Calculated properties

1. Sc2Ni3RhSi4 (P-4m2): r²SCAN (remark: metallic, and in good metals electrons carry most of the heat) B/G ratio 2.21, longitudinal elastic wave velocity (vl) 6.86 km s⁻¹, transverse elastic wave velocity vt 3.64 km s⁻¹, mean sound speed 4.07 km s⁻¹, Debye temperature θD 503 K, minimum lattice thermal conductivity 1.4 W/m-K
2. TiCo6As4 (P-6m2): r²SCAN minimum Co–As interatomic distance 2.25 Å, minimum Ti–As interatomic distance 2.77 Å